Zr4TaNbSi4 (P4/m) by MS-B86bl -> calculated band gap 0.00 eV
Pt3Cu4(101) surface (I4/mmm), 8.2 Å film by HSE06 -> calculated band gap 0.00 eV
Nb2W2Mo(110) surface (Fmm2), 9.1 Å film by HISS -> calculated band gap 0.00 eV
SrCaSb2O2Se3 (Cm) by HSE06 -> calculated band gap 1.03 eV